First-principles data

[r²SCAN+rVV10] monoclinic Y6GeTe5 (C2/m): atomic volume = 28 Å³ per atom
[r²SCAN] tetragonal SrIr2Ge2 (I4/mmm): L* value = 69, a* coordinate in CIELAB color space = 3, color parameter b* = 1, chroma in the CIE L*a*b* colour space = 3